DFT results

We ran DFT-r2SCAN on LaNb3O9 (space group #176) and found that its volume is 17 A^3/atom. We ran r²SCAN+rVV10 on TlCuSc2S4 (space group #10) and found that its shear modulus G is 38 GPa and its tensile modulus is 96 GPa. We ran r²SCAN+rVV10 on La2Y (space group #139) (non-spin-polarized) and found that its volume is 35 A^3/atom. We ran DFT-r2SCAN on the (001) surface of Hg2CdZnS4 (space group #81) and found that its IP is 6.0 eV. When the (110) surface of HgCdTa2O7 (space group #74) is calculated with DFT-r2SCAN, the E_surf is 1.3 J m-2. We ran DFT-r2SCAN on ZnAlPS (space group #31) and found that its shear modulus G is 43 GPa and its tensile modulus is 109 GPa. We ran DFT-r2SCAN on Pt10Au3Zn3 (space group #12) and found that its formation energy per atom is -0.2 eV/atom. When the (1-10) surface of Ti7Ge16WO48 (space group #1) is calculated with DFT-r2SCAN, the E_surf is 0.7 J m-2. We ran DFT-r2SCAN on Rh4CuZn5 (space group #83) and found that its calculated density is 10.12 g/cm^3, its energy relative to the most stable decomposition products is 4 meV per atom, its cohesive energy per atom is 3.72 eV/atom and its N(EF) is 0.37 per eV per atom. When Lu2Ti2O5Se2 (space group #139) is calculated with DFT-r2SCAN, the formation energy per atom is -3.0 eV/atom. We ran DFT-r2SCAN on the (010) surface of Rb2PbTe2 (space group #72) and found that its E_surf is 0.1 J m-2. When RuC2O2I2 (space group #15) is calculated with DFT-HSE06, the computed electronic band gap is 3.2 eV.